- Pt2Re (Cmcm): r2SCAN-L mean density of states in a window of roughly ±0.2 eV centred on E_F 0.708 states/eV per atom
- NbPd2 (Immm), -1% biaxial strain in the (100) plane: r2SCAN mean density of states in a window of roughly ±0.2 eV centred on E_F 0.584 states/eV per atom, avg. Fermi velocity v_F 5.541 10⁵ m/s, elastic strain energy 3.438 meV per atom, mean in-plane stress σ_∥ (positive = tensile) -3.409 GPa
- Ni3Y2Zn (R-3m): HISS+SOC mean density of states in a window of roughly ±0.2 eV centred on E_F 0.427 states/eV per atom
- D03 Fe3Ga, +6.75% shear strain between [001] and [110]: r2SCAN+SOC mean density of states in a window of roughly ±0.2 eV centred on E_F 0.699 states/eV per atom, maximum site-projected spin moment 2.639 μ_B, maximum on-site orbital magnetic moment (absolute value) 0.066 μ_B [experiment: unstrained Fe3Ga (Fm-3m): ordered moment = 2.18 μB (for Fe, 298 K, site D)]
- Co2P2Y (I4/mmm), -0.8% biaxial strain in the (100) plane: revTPSS mean density of states in a window of roughly ±0.2 eV centred on E_F 0.380 states/eV per atom, spin polarization ratio near the Fermi energy 1.00 %, maximum site-projected spin moment 0.692 μ_B
- NbTa3Si2 (Fmm2), on the lattice of HfTa3Si2: BEEF-vdW mean density of states in a window of roughly ±0.2 eV centred on E_F 0.609 states/eV per atom
- TaNbPd2 (P4/mmm): AM05 mean density of states in a window of roughly ±0.2 eV centred on E_F 0.756 states/eV per atom
- BaRh2GeAs (I4mm), +1.5% biaxial strain in the (001) plane: r2SCAN mean density of states in a window of roughly ±0.2 eV centred on E_F 0.480 states/eV per atom, elastic strain energy 4.892 meV per atom, mean in-plane stress σ_∥ (positive = tensile) 2.227 GPa